Q: What does r²SCAN ΔSCF give for an O atom (neighbours Zn at 2.01 Å (which has 5 O), Zn at 2.07 Å (4 O), In at 2.11 Å (5 O), Zn at 2.13 Å (5 O)) in amorphous indium gallium zinc oxide with an atomic ratio of In:Ga:Zn = 3:1:1 (sample 8, generated by quenching, no defect introduced) (remark: not checked against measurements; a learned potential made the glass)?
A: The core-level O 1s binding-energy shift (relative to its element's mean in the defect-free film) is -0.41 eV.

Task: estimate the r²SCAN ΔSCF on r²SCAN+rVV10 geometries result for an O atom (in C7H12HfNO; bonded to H and Hf, and to Zr of the surface) of the adsorbed product of the step O-Hf(C5H5)(NMe2)2* + H2O → O-Hf(C5H5)(NMe2)(OH)* + HNMe2 (earlier: HfCp(NMe2)3 binds at O-H and loses NMe2 as HNMe2) on hydroxylated monoclinic ZrO2(001), with 7.5 bridging OH per nm² (coverage 0.93 per nm²) (remark: not checked against measurements; the product may have lower forms).
Answer: core-level O 1s binding-energy shift (relative to O bonded to 2 H in gaseous H2O) -3.09 eV, initial-state part of the O 1s shift (relative to O bonded to 2 H in gaseous H2O) 0.28 eV and final-state (screening) part of the O 1s shift (relative to O bonded to 2 H in gaseous H2O) -3.37 eV

Q: What does PBEsol ΔSCF on r²SCAN geometries give for an O atom (bonded to 1 Si at 1.59 Å and 1 Ti at 1.88 Å with an angle of 148°; 3.2 Å from the defect's centre; 2.1 Å into the amorphous SiO2 from the electrode's outer plane) at O on N's site (in the electrode's outer plane) in a stack of sandwich of non-crystalline SiO2 between TiN(001) slabs (oxygen content raised by 1.7 atoms per nm²) (remark: atoms' shifts narrowly missed their lab check; one small model of the interface)?
A: The core-level O 1s binding-energy shift (relative to the same atom without the defect) is 0.07 eV, the initial-state part of the O 1s shift (relative to the same atom without the defect) is 0.06 eV and the final-state (screening) part of the O 1s shift (relative to the same atom without the defect) is 0.01 eV.

Task: estimate the PBEsol ΔSCF on r²SCAN+rVV10 geometries result for an O atom (bonded to C and Zr; one of 4 alike) of intact adsorbed Zr(OMe)4 on hydroxylated α-Al2O3(0001) (15.3 bridging OH/nm²) (surface coverage 0.73 nm⁻²) (remark: not checked against measurements).
Answer: core-level O 1s binding-energy shift (relative to O bonded to C and Zr in gaseous Zr(OMe)4) -1.92 eV

Task: estimate the LAK ΔSCF on r²SCAN geometries result for an O atom (neighbours Ga at 1.85 Å (which has 4 O), Zn at 1.90 Å (4 O), Ga at 1.93 Å (3 O); 3.07 Å from the defect) at an O vacancy (charge 0; the missing O was bonded to 1 Ga and 2 Zn; nearest metals Zn at 1.6 Å, Ga at 1.6 Å, Zn at 2.1 Å, Zn at 3.3 Å and Ga at 3.3 Å) in amorphous indium gallium zinc oxide with an atomic ratio of In:Ga:Zn = 1:1:2 (remark: not checked against measurements; a learned potential made the glass; includes a lasting rearrangement of the glass).
Answer: core-level O 1s binding-energy shift (relative to its element's mean in the defect-free film) 0.00 eV

Task: estimate the r²SCAN ΔSCF on HSE06 geometries result for an O atom (bonded to 3 Zr at 2.03 to 2.27 Å; 1.7 Å from the defect's centre; 2.6 Å into the amorphous ZrO2 from the interface) at an O vacancy (charge 0; 4.1 Å into the amorphous ZrO2 from the interface) in a stack of amorphous Al2O3 capped with amorphous ZrO2 (remark: atoms' shifts narrowly missed their lab check; one small model of the interface; includes a wider rearrangement of the stack).
Answer: core-level O 1s binding-energy shift (relative to the mean line inside the amorphous ZrO2 without the defect) 0.23 eV

Q: What does r²SCAN ΔSCF give for an O atom (neighbours Zn at 1.94 Å (which has 4 O), Zn at 1.97 Å (4 O), Zn at 2.00 Å (4 O), In at 2.19 Å (4 O); 3.15 Å from the defect) at an O vacancy (charge 0; the missing O was bonded to 1 In and 3 Zn; nearest metals Zn at 1.6 Å, In at 1.6 Å, Zn at 2.2 Å, Zn at 2.8 Å and In at 3.3 Å) in amorphous In-Zn oxide (In:Zn = 1:2) (remark: not checked against measurements; a learned potential made the glass; it may ionize in a larger cell)?
A: The core-level O 1s binding-energy shift (relative to its element's mean in the defect-free film) is -0.20 eV.

Task: estimate the LAK ΔSCF on r²SCAN geometries result for an O atom (of a hydroxyl; neighbours Zn at 1.91 Å (which has 4 O), Zn at 1.96 Å (4 O); H at 0.984 Å; 0.98 Å from the defect) at interstitial H (charge +1; as a hydroxyl; nearest metals Zn at 2.3 Å, Zn at 2.4 Å, Ga at 2.5 Å, Zn at 2.8 Å and Zn at 3.0 Å) in amorphous GaZnO_x (Ga/Zn = 1/2) (remark: a learned potential made the glass; without the cell's charged background, about 0.2 eV higher per unit of positive charge).
Answer: core-level O 1s binding-energy shift (relative to its element's mean in the defect-free film) 0.71 eV

Q: What does HSE06 ΔSCF on r²SCAN geometries give for a W–Y defect pair (WHf–YHf) in baddeleyite-type HfO2 (charge +1, atom: O with 1 W at 1.86 Å, 1 Hf at 2.20 Å and 1 Y at 2.37 Å, 1.9 Å from the defect) (remark: such values missed their lab check)?
A: The core-level O 1s binding-energy shift (relative to the same site in the perfect crystal) is 0.88 eV and the core-level O 1s binding-energy shift (relative to the mean over O's sites in the perfect crystal) is 0.62 eV.

Q: What does LAK ΔSCF on r²SCAN geometries give for an O atom (neighbours Ga at 1.80 Å (which has 4 O), In at 2.02 Å (6 O), In at 2.22 Å (7 O)) in amorphous In-Ga oxide (In:Ga = 1:2) (defect-free, quenched sample 7) (remark: not checked against measurements; a learned potential made the glass)?
A: The core-level O 1s binding-energy shift (relative to its element's mean in the defect-free film) is -0.73 eV.

Q: What does PBEsol ΔSCF on HSE06 geometries give for an O atom (bonded to 2 Zn at 1.87 to 1.92 Å and 1 In at 2.03 Å; 2.5 Å from the defect's centre; 0.4 Å into the amorphous InGaZnO4 from the interface) at an O vacancy (charge +2; 2.4 Å into the amorphous InGaZnO4 from the interface) in a stack of amorphous InGaZnO4 capped with amorphous HfO2 (remark: atoms' shifts narrowly missed their lab check; one small model of the interface; includes a wider rearrangement of the stack; atoms move off their sites)?
A: The core-level O 1s binding-energy shift (relative to the mean line inside the amorphous InGaZnO4 without the defect) is -0.07 eV, the initial-state part of the O 1s shift (relative to the mean line inside the amorphous InGaZnO4 without the defect) is -0.05 eV and the final-state (screening) part of the O 1s shift (relative to the mean line inside the amorphous InGaZnO4 without the defect) is -0.02 eV.

Q: What does r²SCAN ΔSCF give for an O atom (neighbours Ga at 1.85 Å (which has 4 O), Zn at 1.96 Å (3 O), In at 2.06 Å (5 O), Zn at 2.43 Å (6 O); 2.9 Å from the defect) at an O vacancy holding two H (charge 0; as two H on metals; the missing O was bonded to 1 In and 2 Zn; nearest metals Zn at 2.0 Å, In at 2.0 Å, Zn at 2.3 Å, In at 3.2 Å and Ga at 3.5 Å) in amorphous indium gallium zinc oxide with an atomic ratio of In:Ga:Zn = 3:1:2 (remark: not checked against measurements; a learned potential made the glass)?
A: The core-level O 1s binding-energy shift (relative to its element's mean in the defect-free film) is 0.48 eV.